First-principles data

1. amorphous HfO2 with 6.7 OH per nm², N atom (in C8H25HfN4; bonded to 2 C and Hf; one of 2 alike) of reacted Hf(NMe2)4 (turned into C8H25HfN4 (with H from the slab, on Hf and O)), coverage 0.84 per nm²: r2SCAN+rVV10 (remark: one small patch, and a learned potential made the glass; other products may be lower) d(N–C) 1.45 Å, d(N–Hf) 2.07 Å, height above the topmost non-hydrogen atom of the adsorbate-free surface 1.0 Å
2. SiO2(101) (α-cristobalite, 4.9 NH2 nm⁻²), N atom (in C9H24HfN3; bonded to 2 C and Hf; accepting an H bond from N) of the adsorbed product of the step N-H* + Hf(NEtMe)4 → N-Hf(NEtMe)3* + HNEtMe, coverage 0.61 per nm²: r2SCAN+rVV10 (remark: one of several forms of this termination; the surface is metastable, as it has a lower form; the product may have lower forms) d(N–C) 1.46 Å, d(N–Hf) 2.06 Å, H···A distance as acceptor A in N–H···A 2.09 Å, height above the topmost non-hydrogen atom of the adsorbate-free surface 2.2 Å
3. pristine Mo(110), N atom (in C6H14N; bonded to 2 C, and to 2 Mo of the surface) of the adsorbed product of the step SiH3(NiPr2) → SiH3* + NiPr2*, coverage 0.89 per nm²: r2SCAN+rVV10 (remark: the product may have lower forms) d(N–C) 1.49 Å, shortest adsorbate–surface N–Mo distance 2.22 Å, maximum N–Mo bond distance to the substrate 2.24 Å, height above the topmost non-hydrogen atom of the adsorbate-free surface 1.9 Å
4. 4H-silicon carbide, complex of a P dopant on a Si site and a N interstitial (P_Si–N_i), 4H polytype, charge 0, Cs symmetry: PBEsol at r2SCAN's lattice bond length r(N–C) in the defect centre 1.415 Å, bond length r(P–N) in the defect centre 1.580 Å
5. Si-terminated bare CoSi2(111) surface (outermost trilayer Si-Co-Si), N atom (bonded to 2 C and Ta, and to Si of the surface) of intact adsorbed Ta(NMe2)5, coverage 0.91 per nm²: r2SCAN+rVV10 (remark: at best metastable, as a reacted form is lower) d(N–C) 1.49 Å, d(N–Ta) 2.37 Å, N–Si bond length to the surface 1.95 Å, height above the topmost non-hydrogen atom of the adsorbate-free surface 2.2 Å
6. InGaZnO4 (amorphous, bare surface), N atom (bonded to 2 C and Ti; one of 2 alike) of intact adsorbed Ti(NMe2)4, coverage 0.86 per nm²: r2SCAN+rVV10 (remark: one small patch, and a learned potential made the glass; at best metastable, as a reacted form is lower) d(N–C) 1.45 Å, d(N–Ti) 1.93 Å, height above the topmost non-hydrogen atom of the adsorbate-free surface 1.8 Å
7. bare Si(100) slab with p(2×2) dimer buckling, N atom (in C2H6N; bonded to 2 C, and to Si of the surface) of reacted Sn(NMe2)4 (split into C6H18N3Sn (on Si) and C2H6N (on Si)), coverage 0.85 per nm²: r2SCAN+rVV10 (remark: other products may be lower) d(N–C) 1.45 Å, N–Si bond length to the surface 1.74 Å, height above the topmost non-hydrogen atom of the adsorbate-free surface 1.3 Å
8. bare Cu(111), N atom (in C3H11AlN; bonded to 3 C and Al) of reacted AlH3(NMe3) (split into C3H11AlN (on Cu) and H (on Cu)), coverage 1.14 per nm²: r2SCAN+rVV10 (remark: other products may be lower) d(N–C) 1.48 Å, d(N–Al) 2.07 Å, height above the topmost non-hydrogen atom of the adsorbate-free surface 3.6 Å
9. non-crystalline Si3N4 functionalized with NH2 at 4.3 groups/nm² and NH at 4.3 groups/nm², N atom (bonded to 2 C and Zr; one of 2 alike) of intact adsorbed ZrCp(NMe2)3, coverage 0.86 per nm²: r2SCAN+rVV10 (remark: one small patch, and a learned potential made the glass; the surface is metastable, as it has a lower form; partly dissociated, with a bond stretched by over 18%; a bond of the surface opens) d(N–C) 1.45 Å, d(N–Zr) 2.08 Å, height above the topmost non-hydrogen atom of the adsorbate-free surface 1.9 Å
10. pristine (010) facet of Pnma NiSi (smallest lattice constant b), N atom (bonded to 3 C and Al) of intact adsorbed AlH3(NMe3), coverage 0.89 per nm²: r2SCAN+rVV10 (remark: the thin slab distorts; the surface is metastable, as it has a lower form; at best metastable, as a reacted form is lower) d(N–C) 1.48 Å, d(N–Al) 2.01 Å, height above the topmost non-hydrogen atom of the adsorbate-free surface 3.6 Å
11. gaseous tetrakis(diethylamido)zirconium (Zr(NEt2)4), N atom (bonded to 2 C and Zr; one of 4 alike), isolated molecule: r2SCAN+rVV10 d(N–C) 1.45 Å, d(N–Zr) 2.06 Å
12. gaseous tris(dimethylamino)arsine (As(NMe2)3), N atom (bonded to 2 C and As; one of 3 alike), isolated molecule: r2SCAN+rVV10 d(N–C) 1.45 Å, d(N–As) 1.85 Å